Simulation summary

## amorphous SiO2 film surface carrying 4.1 fluorine atoms per nm², etch step (*O)2SiF2 + Cl(g) → (*O)SiClF2 + *O• (Cl• breaking the Si-O back bond, from the Si side; once the site has reacted with 1 HF), bonded neighbors of one Si in the initial state: F (1.56 Å), F (1.57 Å), O (1.60 Å), O (1.60 Å), lateral cell area 1.45 nm²
transition-state theory on ωB97M-V//r²SCAN+rVV10 with a CCSD(T) cluster correction results
remark: this method missed its lab check on barriers; one patch of a glass that a learned potential made; one site of one small amorphous model; semilocal DFT tends to lower or remove radicals' barriers; the surface is metastable, as it has a lower form
log10 of the first-order rate constant in s⁻¹ for reaction of the adsorbed reactant at 25 °C: -18.5
log10 of the first-order rate constant in s⁻¹ for reaction of the adsorbed reactant at 250 °C: -5.5
log10 of the first-order rate constant in s⁻¹ for reaction of the adsorbed reactant at 600 °C: 1.4

## intermediate in the gas-phase ligand-exchange reaction ScBr3 + In(CH3)3 → Sc(CH3)Br2 + In(CH3)2Br, spin singlet, original and newly formed bonds coexisting
ωB97X-D3(BJ) results
In–Br distance (bond formed in the reaction): 2.74 Å
In–Br Mayer BO (bond made in the reaction): 0.32

## beta-Si3N4, (Ge(Si) + C(Si)) complex, M_tot = 0 μ_B at q = 0, M_tot = 1 μ_B at q = -1, metastable state at q = 0
r2SCAN results
remark: such energies were too low in their lab check
vertical photoionization energy for electron emission from charge state -1: 2.99 eV
vertical luminescence energy for valence-band hole capture, initial defect charge -1: 2.00 eV

## β-Ga2O3 (C2/m), interstitial P, charge +5
r2SCAN results
minimum phosphorus–oxygen separation r_min: 1.52 Å
P–O distance (2nd to 3rd nearest O atoms): 1.55 Å
P–O distance (4th nearest O atom): 1.56 Å

## bare wurtzite ZnO(10-10), surface Zn atom (bonded to 3 O, and to Cl of the adsorbate; level with the adsorbate-free surface's top heavy atom) beside reacted BCl3 (split into BCl2 (on O and Zn) and Cl (on Zn)), coverage 0.75 per nm²
r²SCAN+rVV10 results
remark: other products may be lower
distance from Zn to its nearest bonded O neighbour: 1.90 Å
length of the longest zinc–oxygen bond: 1.99 Å
Zn–Cl bond length to the adsorbate: 2.40 Å

## bare monoclinic HfO2(-111), reaction WF6 → WF5* + F* (dissociative adsorption), 1.31 nm² slab cell
r²SCAN+rVV10 results
length of the newly formed W-O bond in the product: 1.77 Å
length of the newly formed F-Hf bond in the product: 1.91 Å

## alpha-Al2O3, (Mg(Al) + C(Al)) complex, charge -1, spin 1/2, about C1 symmetry, nucleus: O with 1 C at 1.41 Å and 3 Al at 1.95 to 2.13 Å, 1.41 Å from the atom with the most spin
HSE06 results
Fermi contact hyperfine coupling a_iso of ¹⁷O: -33.9 MHz
¹⁷O dipolar hyperfine coupling T (A∥ = a_iso + 2T): -10.8 MHz
electric quadrupole interaction constant eQV_zz/h of O-17: -8.84 MHz
asymmetry parameter η: 0.25
local spin population from Voronoi analysis: 0.054 electrons
s-projected spin magnetization within the atom's PAW sphere: 0.003 electrons

## pristine Mo(110), band of the antisymmetric C-H stretch of CH3 bonded to three Mo (the higher in wavenumber of 2 such; one mode per cell) at the reacting site after the step AlMe3 → AlMe2* + Me*, lateral cell size 1.1 nm²
r²SCAN+rVV10 results
remark: such values missed their lab check in r2SCAN+rVV10; the product may have lower forms
harmonic frequency ω: 2861 cm⁻¹
Morse-corrected vibrational frequency: 2716 cm⁻¹
harmonic frequency ω of the deuterated analog (D for H): 2108 cm⁻¹

## amorphous indium-zinc oxide (1:1 In:Zn), O atom (bonded to 3 In and 2 Zn; to 3 In and 1 Zn without the defect; 3.11 Å from the defect) at interstitial H (charge -1; as H on metal; nearest metals Zn at 1.7 Å, Zn at 1.7 Å, Zn at 2.1 Å, In at 3.4 Å and Zn at 3.5 Å)
LAK on r²SCAN geometries results
remark: such values missed their lab check; a learned potential made the glass; usually not the lowest form at this charge; includes a lasting rearrangement of the glass
¹⁷O quadrupole coupling constant (C_Q): 1.90 MHz

## the first transition state in the aqueous oxidation of the Si-H bond of SiH(GeH3)2-H (a cluster model of SiGe) by H2O2 with HF, 3 further explicit waters, etchant at 1 mol/L, its parts already together, multistep oxidation; at this point: Si-O forms and H transfer
ωB97M-V/SMD//B3LYP-D4 results
Wiberg bond index (WBI) for the Si-H bond to the departing group: 0.88
IAO net charge q(Si) of the central atom: 0.57 e
IAO partial charge of the leaving hydrogen atom: -0.17 e
WBI of the forming Si–O bond: 0.36

## single W adatom on Cu(111) with Mn in a quarter of its top layer
transition-state theory on r²SCAN+rVV10 with PBEsol's prefactor results
remark: not checked against measurements; the search for paths was incomplete; a saddle lies slightly off the traced path; functionals disagree on its spin; the added element's arrangement is assumed
site-to-site jump frequency per path along the easiest direction at 25 °C: 1.6e+09 s⁻¹
site-to-site jump frequency per path along the easiest direction at 100 °C: 6.7e+09 s⁻¹
site-to-site jump frequency per path along the easiest direction at 250 °C: 3.4e+10 s⁻¹
site-to-site jump frequency per path along the easiest direction at 400 °C: 8.4e+10 s⁻¹

## 1 ML H(fcc)/Ru(0001), C atom (in a molecule with no bond to the surface; bonded to 3 H and O; 3.7 Å above the adsorbate-free surface's top heavy atom; one of 3 alike) of intact adsorbed Hf(OMe)4, surface coverage 0.99 nm⁻²
PBEsol ΔSCF on r²SCAN+rVV10 geometries results
remark: not checked against measurements; the hole is probably overscreened in this small cell
core-level C 1s binding-energy shift (relative to C bonded to 3 H and O in gaseous Hf(OMe)4, after adding the adsorbate-free surface's work function): -1.03 eV

## isolated slab with 6 metal-atom layers built from bulk ferroelectric Pca21 ZrO2 in the (001) orientation, c as the polar axis, per 1×2 cell of area 53 Å²: 2 In replacing Zr in the innermost layers, 1 O missing, negative surface decorated with 2 H⁺ and positive surface with as many OH⁻
r²SCAN on r²SCAN+rVV10 geometries results
remark: not checked against measurements; includes a rearrangement of a face
solution energy per In, taking up bixbyite In2O3 and giving off monoclinic ZrO2: 0.211 eV per In

## stibnite Sb2S3 (Pnma), Ru on Sb's site, on the 4c site with 5 S neighbours at a mean 2.70 Å
r²SCAN+rVV10 results
remark: this charge state isn't settled
shortest Ru–S bond length, q = +2: 2.18 Å
magnitude of the Ru displacement from its lattice site for defect charge +2: 0.50 Å
shortest Ru–S bond length, q = +1: 2.23 Å
magnitude of the Ru displacement from its lattice site for defect charge +1: 0.39 Å
shortest Ru–S bond length, q = 0: 2.26 Å
magnitude of the Ru displacement from its lattice site for defect charge 0: 0.31 Å

## gaseous SiH2(NCO), name: dihydrido(isocyanato)silicon
binary-encounter-Bethe (BEB) theory on G0W0 levels//ωB97X-D3(BJ) results
remark: not checked against measurements
k_ion (Maxwellian electrons, kBT = 2 eV): 2.3e-16 m³/s
k_ion (Maxwellian electrons, kBT = 3 eV): 1.8e-15 m³/s
k_ion (Maxwellian electrons, kBT = 5 eV): 1.1e-14 m³/s
k_ion (Maxwellian electrons, kBT = 10 eV): 5.8e-14 m³/s

## an extra C atom in amorphous Ti35Si22N43, in one cell, at the highest saddle of the easiest endless path, with nearby atoms Si 1.87, Ti 1.97, Ti 1.98 Å away, without zero-point energy
RPBE on rescaled r²SCAN geometries results
remark: not checked against measurements; a site's energy may be too low, if the glass itself settled; a cell of the glass isn't fully settled; the settled glass's own saddles weren't calculated, which makes the barrier unsure; a most stable site has a host atom moved to another place, and a lower one may have been missed; for H in metallic glasses such barriers are mostly above the measured ones; a learned potential made the glass
diffusion activation energy: 2.03 eV